Computed values

1. (100) Rh2TbB2C surface in #139, 3.8 Å film: DFT-PBEsol specific surface energy 2.11 J/m^2
2. beryllium zinc tin arsenide BeZnSn2As4 in #82: DFT (LDA) (remark: doubtful: the gap is so narrow that the bands may be inverted) hole eff. mass (directional harmonic avg.) 0.058 m_e
3. Zr5Ru intermetallic in #123, Y_Zr (site 3 of 3), 1 in 20: optB86b-vdW density of states within about 0.4 eV of the Fermi energy 1.175 states/eV per atom
4. AgNCO in #11: DFT (r2SCAN) hole eff. mass (directional harmonic avg.) 1.570 m_e
5. ScTaFe4 intermetallic in #216, neutral V_Ta, 24-atom cell: PBEsol+DMFT long-time d-shell moment in the paramagnet (maximum over sites) 1.064 Bohr magnetons, max. d-shell μ_inst 2.065 Bohr magnetons
6. cesium silver gold iodide Cs6Ag3AuI2 in #5: hybrid DFT (HSE06) theoretical density 3.704 g cm⁻³, mean distance to the closest neighbouring atom 3.837 Å, cell length a 9.515 Å, b-axis lattice constant 16.52 Å, lattice parameter c 9.510 Å, lattice parameter β (conventional cell) 109.5 deg
7. (100) IrCs2FCl5 surface in #107, 7.1 Å film: HSE03 magnetic moment 0.11 μB/atom
8. magnesium molybdenum fluoride MgMoF6 in #12, O_F (site 1 of 2), 1 in 24: r2SCAN+D3(BJ) net μ_spin per cell 7 Bohr magnetons, highest spin moment of any atom 1.261 Bohr magnetons
9. Al3Ga3As2Sb4 in #6, neutral V_Al (site 3 of 3), 24-atom cell: DFT (r2SCAN) calculated largest spacing between adjacent energy levels near the Fermi level 0.344 eV, calculated energy of the lowest unoccupied state relative to the highest occupied state 0.000 eV
10. hafnium titanium tantalum nitride HfTi2TaN4 in #156: AM05 density of states within about 0.4 eV of the Fermi energy 0.369 states/eV per atom
11. tantalum tungsten carbide Ta5WC6 in #12, Ge_C (next to 4 Ta and 2 W), 1 in 18: r2SCAN+SOC density of states within about 0.4 eV of the Fermi energy 0.338 states/eV per atom
12. GaSe (gallium(II) selenide), neutral Ga_Se in a sheet, 36-atom cell: DFT (LDA) net μ_spin per cell 1 Bohr magnetons, highest spin moment of any atom 0.264 Bohr magnetons